First-principles data

r²SCAN gives Ag at the bcc W Σ5 (210)[001] symmetric tilt GB (one solute atom per 0.90 nm²) (remark: not checked against measurements) a FS segregation energy with the solute staying at the site exposed by cleavage, substitutional site in bulk W as zero (negative = bound) of -1.92 eV.